DFT results

Ti₂TaCu₃ in Cmmm, orthorhombic was studied in PBEsol, where its enthalpy of formation equals -0.01 eV atom⁻¹. Hf₄CO in Cmmm, orthorhombic was studied in HSE06 (remark: doubtful: it includes the strain energy of another functional's geometry), where its energy relative to the I41md ordering equals 5.554 meV atom⁻¹. Within N12, ordered Zr₀.₅Ti₀.₅PdSi in P4̄m2, tetragonal is found to have a theoretical band gap Eg of 0.65 eV. Within HSE06, RuGe in P6/mmm is found to have a volume per atom of 16.3 Å³ per atom. Within PBEsol, Ta₄RuAu in P4/mmm, tetragonal is found to have an enthalpy of formation of -0.08 eV atom⁻¹. Within SCAN, beta-SnS in Cmcm (+1.6% uniaxial strain along [010]) is found to have a median of the energy distribution of optical transitions of 2.831 eV. Within LDA, ScAgHfS₄ in Imma, orthorhombic is found to have a conduction-band effective mass of 0.25 m_0. CoNiInSb in Pmma (+3% biaxial strain in the (100) plane) was studied in PBEsol, where its lattice parameter along the a axis equals 4.854 Å, its unit cell dimension b equals 4.067 Å, its lattice parameter c equals 6.999 Å, its volumetric mass density equals 8.513 g cm⁻³, its average distance from each atom to its closest neighbor equals 2.520 Å and its shortest Ni nearest-neighbour distance equals 2.427 Å. Within LAK, bismuth niobate (BiNbO₄) in Cmc2₁, orthorhombic (uniaxial [010] strain of -1%) is found to have a mh* (harmonic average over directions) of 1.515 m_0. Within PBEsol, NiWO4 in P2/c (+2% biaxial strain in the (010) plane) (remark: doubtful: the gap is so narrow that the bands may be inverted) is found to have a mh* (harmonic average over directions) of 1.461 m_0. HfCr₃N₂ in P4mm, tetragonal was studied in r2SCAN (remark: doubtful), where its enthalpy of formation equals -0.85 eV atom⁻¹. PbTl₂Se₂O₈ in R3̄m, rhombohedral was studied in PBEsol, where its theoretical band gap Eg equals 3.19 eV.